LaAcAl2O6 (lanthanum actinium aluminum oxide) [Pmma]
functional: HSE06
computed smallest direct band-gap energy E_g,dir: 5.17 eV
computed E_g^SOC: 5.05 eV